Computed values

Formula; Symmetry; Case; Method; Highest phonon energy ħω_max [meV]
wurtzite MgSe; P63mc; electron transport; PBEsol on HSE06 bands; 43
Ti-W compound TiW7; P4/mmm; -; PBEsol with spin–orbit coupling; 38
niobium carbide Nb2C; P-3m1; -; r2SCAN meta-GGA; 80
ordered Ga0.75Al0.25P; P-43m; holes; PBEsol on HSE06 bands with spin–orbit coupling; 56
Li-Ca-Pb compound LiCaPb; P-6m2; -; r2SCAN meta-GGA; 44
yttrium gallium germanide Y4GaGe3; Pmm2; -; r2SCAN meta-GGA; 26
yttrium silver antimonide YAgSb2; P4/nmm; -; PBEsol with spin–orbit coupling; 21
B2 ScAl; -; -; r2SCAN meta-GGA; 44
Ti2AlC; R-3m; -; r2SCAN meta-GGA; 84